Relaxed structures from a DFT study of the gas-phase ligand exchange RuOF4 + AlI3 → RuOF3I + AlFI2

They can include metastable forms and fragments. Learned potentials proposed many of the starting structures.

The products' complex (1 Al, 4 F, 3 I, 1 O and 1 Ru atoms, singlet), relaxed in ωB97X-D3(BJ):
10
pbc="F F F"
Ru -0.465 -1.217 -0.413
F 1.022 0.479 -0.474
F 0.813 -1.706 0.832
F -0.95 0.262 0.894
F -1.135 -0.09 -1.719
O -1.616 -2.29 -0.213
Al 0.332 1.542 0.72
I -0.651 3.563 -0.227
I 1.011 -2.222 -2.176
I 1.638 1.678 2.775

An intermediate (1 Al, 4 F, 3 I, 1 O and 1 Ru atoms, singlet), relaxed in ωB97X-D3(BJ):
10
pbc="F F F"
Ru 0.206 -1.097 -1.098
F 1.011 -1.869 0.376
F 0.84 0.719 0.207
F -0.253 0.367 -2.129
F 1.917 -0.726 -1.631
O -0.409 -2.325 -1.884
Al -0.276 1.33 1.344
I 0.191 0.773 3.666
I -1.911 -0.62 0.396
I -1.317 3.448 0.753
